| Crystal | Space group | Case | experiment | Functional | n at 589 nm including e–h interaction |
|---|---|---|---|---|---|
| ordered Ga₀.₂₅Al₀.₇₅N | P-43m | under biaxial strain of -1.5% in the (111) plane | - | HSE06+BSE | 2.256 |
| LuGaO₃ | Imma | - | - | HSE06+BSE | 2.074 |
| Rb₂CaThO₄ | P2/m | under biaxial strain of +2.4% in the (010) plane | - | HSE06+BSE | 1.961 |
| Na₂AlGaS₄ | I-4 | - | - | G0W0+BSE | 2.212 |
| Sr₂Ga₂Al₂TeS₇ | Cm | uniaxial strain ε = +2.4% along [100] | - | HSE06+BSE | 2.513 |
| CdB₂GeO₆ | R-3 | - | - | G0W0+BSE | 1.888 |
| LaBiAl2O6 | Imm2 | - | - | HSE06+BSE | 2.344 |
| MgTe | F-43m | on the lattice of MnTe | - | G0W0+BSE | 2.452 |
| BaZn2MgSi2O8 | P-3 | - | - | HSE06+BSE | 1.895 |
| BeZnTe₂ | R3m | under biaxial strain of +1.5% in the (0001) plane | - | HSE06+BSE | 3.196 |
| Y₃ScO₆ | R-3 | - | - | HSE06+BSE | 2.060 |
| TeSeO₆ | R-3 | - | - | G0W0+BSE | 2.327 |
| Lu₂YAlO₆ | R-3 | keeping the La₂YAlO₆ lattice | - | HSE06+BSE | 2.071 |
| SrCa₂Se₃ | P-3m1 | - | - | HSE06+BSE | 2.533 |
| Lu₂O₂S (lutetium oxysulfide) | P6₃/mmc | keeping the Sc₂O₂S lattice | - | HSE06+BSE | 2.359 |
| BeZnSe₂ | R3m | +3% strain along [0001], no Poisson relaxation | - | HSE06+BSE | 2.756 |
| BaGeO₃ (barium germanate) | R-3 | - | BaGeO3 (hexagonal): refractive index = 1.726 (at 589 nm, greatest principal value) | HSE06+BSE | 2.077 |
| ScGaAl₂N₄ | Pmm2 | - | - | HSE06+BSE | 2.393 |
| AlB₂N₃ | Cm | - | - | HSE06+BSE | 2.327 |
| SnHfSi₂O₈ | C2/m | - | - | HSE06+BSE | 2.003 |
| RbBeBr₃ | Cmc2₁ | - | - | G0W0+BSE | 1.766 |
| ScSn₂TaO₆ | Amm2 | - | - | HSE06+BSE | 2.588 |
| SrBrCl | P4/nmm | (1,1) superlattice | - | HSE06+BSE | 1.935 |
| Sr₅MgO₆ | C2/m | +3% biaxial strain in (100), no Poisson relaxation | - | HSE06+BSE | 2.026 |